Task: estimate the r²SCAN result for Fe2CrW2N5 (space group R3m).
Answer: heat of formation -0.5 eV/atom

Q: What does DD-r2SCANH give for huntite CaMg3(CO3)4?
A: The DD-r2SCANH minimum direct gap minus fundamental gap is 0.01 eV.